First-principles data

1. (Ca, Zr)-codoped w-AlN with Ca on 25% and Zr on 25% of cation sites, no applied stress, one SQS realization with cell contents Al24Ca12Zr12N48, uniformly poled (one domain): PBEsol (remark: not checked against measurements) elastic constant C11 212 GPa, elastic constant C12 127 GPa, elastic constant C13 103 GPa, elastic constant C33 126 GPa, elastic constant C44 73 GPa
2. N on O's site with added H near the interface of amorphous Al2O3 on amorphous InGaZnO4, 2.7 Å into the amorphous InGaZnO4 from interface 2: TASK (remark: one site in one model; shallow levels aren't counted; includes a wider rearrangement of the stack; its depth differs with its charge) stable charge with the Fermi level at the VBM of amorphous InGaZnO4 4 e, stable charge with the Fermi level at the CBM of amorphous InGaZnO4 0.00 e
3. a-GaZnO (Ga:Zn = 1:1), O atom (bonded to 1 Ga and 3 Zn; 3.94 Å from the defect) at interstitial H (charge +1; as a hydroxyl; nearest metals Zn at 2.3 Å, Zn at 2.4 Å, Zn at 2.5 Å, Zn at 2.8 Å and Zn at 3.2 Å): LAK on r2SCAN geometries (remark: such values missed their lab check; a learned potential made the glass) quadrupole coupling C_Q of ¹⁷O 1.83 MHz
4. LaIr2B2C (space group I4/mmm), r2SCAN structure: LAK product ρλ of resistivity and mean free path (constant mean free path, along a) 11.2 ×10⁻¹⁶ Ω m², product ρλ of resistivity and mean free path (constant mean free path, along c) 18.5 ×10⁻¹⁶ Ω m², product ρλ of resistivity and mean free path (constant mean free path, from the conductivity's mean over directions) 12.9 ×10⁻¹⁶ Ω m²
5. hcp Ru(11-20) with 3.8 O atoms per nm², deposited at random and annealed, mean of 2 samples, 80 Å² surface cell: r²SCAN mean Ru-O bond length between added atoms and the substrate 1.88 Å
6. SiBr3I* → SiBr3* + I* on the Si-terminated NbSi2(10-12) surface: r2SCAN+rVV10//rev-vdW-DF2 (remark: the same calculation in rev-vdW-DF2 missed its lab check) activation barrier from the adsorbed reactant 0.24 eV, energy of the transition state relative to the gas-phase reactant -0.42 eV
7. phosphorus-doped 2H-WS2 (P63/mmc) at a doping concentration of 2.3×10²¹ cm⁻³ (6.25% of S sites), bulk layered structure, periodically repeated neutral impurities, r2SCAN+rVV10 lattice of the pure host, spin-orbit coupling not included: LAK on r2SCAN+rVV10 geometries (remark: not checked against measurements) Fermi level below the valence band edge (undoped host with as many holes in rigid bands) 0.759 eV, density of states at the Fermi level (undoped host with as many holes in rigid bands) 9.1e+21 per eV per cm³
8. gas-phase dissociation InH3(SMe2) → InH2(SMe2) + H: PBE0-D3(BJ)//ωB97X-D3(BJ) (remark: not checked against measurements) bond dissociation energy at 0 K 3.00 eV
9. (001) face of bare monoclinic WO3, ordered monolayer of the thiol C11H24OS (R-SH → RS* + H*, R = 11-hydroxyundecyl, H* on a surface anion): rev-vdW-DF2 (remark: this kind of calculation missed its lab check; at one density or more, protons moved, so the layer isn't quite the equation's product) packing density with the lowest energy per molecule (out of 1.84 and 3.69) 3.69 molecules/nm²
10. the gas-phase ligand exchange MoO2Br2 + SiH(CH3)3 → MoH(O)2Br + SiBr(CH3)3: r2SCAN-D4//ωB97X-D3(BJ) (remark: not checked against measurements) reaction enthalpy at 298 K 33.0 kJ/mol
11. HCl over fluorinated rutile TiO2(110) bearing F at 5.2 nm⁻² in terminal and 5.2 nm⁻² in bridging sites, coverage 0.87 × 10¹⁴ cm⁻², molecular state: r2SCAN+rVV10 (remark: not checked against measurements; depends on the slab's thickness; the surface is metastable, as it has a lower form) adsorption energy (negative if bound) -0.22 eV
12. gas-phase reaction Hf(CH3O)3Cp + Si(NH2)4 → Hf(CH3O)3(NH2) + Si(NH2)3(cyclo[CHCHCHCHCH]), second reactant: a molecular model of an amino group; surface modeled: silicon nitride: transition-state theory with Eckart tunneling on PBE0-D3(BJ)//ωB97X-D3(BJ) (remark: not checked against measurements; another of the model's groups binds in the highest saddle, which may lie too low) log10 of the rate constant in cm³ molecule⁻¹ s⁻¹ (100 °C, high-pressure limit) -28.9, log10 of the rate constant in cm³ molecule⁻¹ s⁻¹ (200 °C, high-pressure limit) -26.4, log10 of the rate constant in cm³ molecule⁻¹ s⁻¹ (300 °C, high-pressure limit) -24.7, log10 of the rate constant in cm³ molecule⁻¹ s⁻¹ (400 °C, high-pressure limit) -23.5